{"compound": "Cs4NaSnWO3F9", "space_group": "R3m", "method": "r2SCAN", "formation energy per atom [eV/atom]": -2.9}
{"compound": "trigonal Bi2In2Se5", "space_group": "P-3m1, trigonal", "method": "r²SCAN+rVV10", "crystallographic density Dx [g cm⁻³]": 7.09, "formation energy ΔEcp relative to the most competing phases [meV atom⁻¹]": 59, "atomisation energy per atom [eV/atom]": 3.14, "total DOS at the Fermi energy [per eV per atom]": 0.16}
{"compound": "Nb2PdS4", "space_group": "R-3m", "method": "r²SCAN+rVV10", "bulk elastic modulus [GPa]": 63}
{"compound": "monoclinic TlAg6Cu6Al11S24", "space_group": "C2, monoclinic", "method": "r²SCANh", "calculated Eg (with SOC) [eV]": 1.67, "crystallographic density Dx [g cm⁻³]": 3.98, "formation energy ΔEcp relative to the most competing phases [meV atom⁻¹]": 40}
{"compound": "monoclinic CsCuHfSe3", "space_group": "P2_1/m, monoclinic", "method": "r²SCAN+rVV10", "shear modulus μ [GPa]": 22, "modulus of elasticity [GPa]": 54}
{"compound": "Heusler Co2TaGa", "method": "r²SCAN, from the Fermi surface", "average Drude plasma frequency [eV]": 3.27}
{"compound": "trigonal Ga2AlS4", "space_group": "P-3m1, trigonal", "method": "HSE06", "calculated minimum vertical gap between the valence and conduction bands [eV]": 2.65, "calculated Eg (with SOC) [eV]": 2.44}
{"compound": "triclinic Na3SbO", "space_group": "P1, triclinic", "system": "hydrogen at an interstitial site (H_i)", "method": "the study of a defect (r²SCAN, against HSE06's band edges)", "ΔEf of the defect at midgap under optimal growth conditions for its formation [eV]": 0.98}